{"compound": "C18H14BrN3O2S", "space_group": "P-1", "method": "r²SCAN+rVV10 shifted to the HSE06 gap", "Abbe number": 8.5}
{"compound": "SrCaCu2O4", "space_group": "Amm2, #38", "method": "r²SCAN shifted to the HSE06 gap", "Abbe number": 11}
{"compound": "C15H23NO5", "space_group": "P1, #1", "method": "r²SCAN+rVV10 shifted to the HSE06 gap", "Abbe number": 8.8}
{"compound": "CsRbCl6", "space_group": "P2/m", "method": "r²SCAN+rVV10 shifted to the HSE06 gap", "Abbe number": 16}
{"compound": "C12H8BrF3N2O3", "space_group": "P-1, #2", "method": "r²SCAN+rVV10 shifted to the HSE06 gap", "Abbe number": 6.8}
{"compound": "Li2AgSiF8", "space_group": "Cmmm, #65", "method": "r²SCAN shifted to the HSE06 gap", "Abbe number": 5.8}
{"compound": "C8H8ClN3S", "space_group": "P-1, #2", "method": "r²SCAN+rVV10 shifted to the HSE06 gap", "Abbe number": 9.8}
{"compound": "RbIBr", "space_group": "I4/mmm, #139", "method": "r²SCAN+rVV10 shifted to the HSE06 gap", "Abbe number": 5.3}
{"compound": "C12H9BrN4O", "space_group": "P-1, #2", "method": "r²SCAN+rVV10 shifted to the HSE06 gap", "Abbe number": 9.4}
{"compound": "C7H9ClN4O4S", "space_group": "P-1, #2", "method": "r²SCAN+rVV10 shifted to the HSE06 gap", "Abbe number": 5.9}
{"compound": "C40H26K2O8", "space_group": "C2/c, #15", "method": "r²SCAN+rVV10 shifted to the HSE06 gap", "Abbe number": 8.2}